DFT results

formula & space group & system & method & surface energy per unit area [J/m²] \\
\hline
NiAg2Sn3(0001) surface & P63/mmc & NSP calculation & r²SCAN+rVV10 & 0.90 \\
Er3CoI3(20-1) surface & P21/m & NSP calculation & r²SCAN+rVV10 & 0.28 \\